r2SCAN predicts that ScIrPtIn (#119) has a mean Bader basin volume (Sc) of 9.6 Å³, a mean Bader basin volume (Ir) of 21.7 Å³, a mean Bader basin volume (Pt) of 21.3 Å³ and a mean Bader basin volume (In) of 15.0 Å³. r2SCAN+U+rVV10 gives Fe₇Sb₁₀O₁₈Cl₈ (#2) a mean Bader basin volume (Fe) of 10.5 Å³, a mean Bader basin volume (Sb) of 21.2 Å³, a mean Bader basin volume (O) of 13.7 Å³ and a mean Bader basin volume (Cl) of 28.4 Å³. r2SCAN+rVV10 gives Fr₂SiS₄ (#12) a mean Bader basin volume (Fr) of 42.7 Å³, a mean Bader basin volume (Si) of 5.9 Å³ and a mean Bader basin volume (S) of 33.1 Å³. r2SCAN gives Mg₆Pd₂Bi (#71) a mean Bader basin volume (Mg) of 9.0 Å³, a mean Bader basin volume (Pd) of 42.7 Å³ and a mean Bader basin volume (Bi) of 51.9 Å³. r2SCAN gives SrAgBiF₆ (#102) a mean Bader basin volume (Ag) of 21.7 Å³, a mean Bader basin volume (Sr) of 17.8 Å³, a mean Bader basin volume (Bi) of 18.2 Å³ and a mean Bader basin volume (F) of 18.0 Å³. r2SCAN predicts that full-Heusler Ru₂MnSi has a mean Bader basin volume (Ru) of 15.5 Å³, a mean Bader basin volume (Mn) of 9.1 Å³ and a mean Bader basin volume (Si) of 10.8 Å³. r2SCAN predicts that YMg₂Sn₃ (#65) has a mean Bader basin volume (Y) of 17.5 Å³, a mean Bader basin volume (Mg) of 8.2 Å³ and a mean Bader basin volume (Sn) of 37.2 Å³. r2SCAN predicts that Li4Ge3SiO10 (P1) has a mean Bader basin volume (Li) of 3.1 Å³, a mean Bader basin volume (Ge) of 8.0 Å³, a mean Bader basin volume (Si) of 2.9 Å³ and a mean Bader basin volume (O) of 18.0 Å³. r2SCAN gives Ca₄Pd₂Zn₃ (#12) a mean Bader basin volume (Ca) of 17.4 Å³, a mean Bader basin volume (Pd) of 29.9 Å³ and a mean Bader basin volume (Zn) of 28.3 Å³. r2SCAN+rVV10 predicts that KH₂F₄ (#2) has a mean Bader basin volume (K) of 18.7 Å³, a mean Bader basin volume (H) of 0.9 Å³ and a mean Bader basin volume (F) of 16.1 Å³. r2SCAN predicts that Hg3S2F2 (I213) has a mean Bader basin volume (Hg) of 21.1 Å³, a mean Bader basin volume (S) of 22.5 Å³ and a mean Bader basin volume (F) of 14.4 Å³. r2SCAN predicts that MnTiS₃ (#148) has a mean Bader basin volume (Mn) of 10.9 Å³, a mean Bader basin volume (Ti) of 9.0 Å³ and a mean Bader basin volume (S) of 24.2 Å³. r2SCAN predicts that Ta₄ZnGe (#124) has a mean Bader basin volume (Ta) of 16.9 Å³, a mean Bader basin volume (Zn) of 14.9 Å³ and a mean Bader basin volume (Ge) of 17.2 Å³. r2SCAN+U+rVV10 predicts that TiCl₃ (#12) has a mean Bader basin volume (Ti) of 9.5 Å³ and a mean Bader basin volume (Cl) of 29.0 Å³. r2SCAN predicts that Ni3Cu (P-6m2) has a mean Bader basin volume (Ni) of 10.8 Å³ and a mean Bader basin volume (Cu) of 10.8 Å³. r2SCAN gives Ag₂ZnO₄ (#88) a mean Bader basin volume (Ag) of 13.0 Å³, a mean Bader basin volume (Zn) of 9.6 Å³ and a mean Bader basin volume (O) of 11.3 Å³.